Pt2PdCdO6 in Cmmm, orthorhombic, Hg_Cd, 1 out of 4; r2SCAN; unit cell dimension a 7.233 angstrom; b-axis length 10.26 angstrom; c-axis length 3.162 angstrom; average distance from the impurity site to the 8 nearest atoms 2.446 angstrom; change in cell volume per atom 0.455 %
Mo3TaS6Te2 in Cm, monoclinic; r²SCAN+D3(BJ); theoretical bandgap energy 0.00 eV
TiCoNi2Al4 in P4/mmm, neutral H interstitial, 32-atom cell, from the pure elements; PBEsol; energy of formation -0.01 eV
RhKTe2 (10-10) surface in P-3m1, trigonal, film thickness 17.7 Å; HSE06; CBM depth below vacuum 3.48 eV